Calculated properties

Crystal  System  Method  Remark  Segregation energy from an interstitial site in bulk Rh (negative if bound) [eV]
boron impurity at the CSL Σ3 (112)[1-10] symmetric tilt boundary in face-centred cubic rhodium  replacing rhodium 0.5 Å from the grain-boundary plane, one solute atom for every 0.71 nm²  DFT (r2SCAN)  this method missed its lab check; the solute relaxes over 1 Å off that site  0.44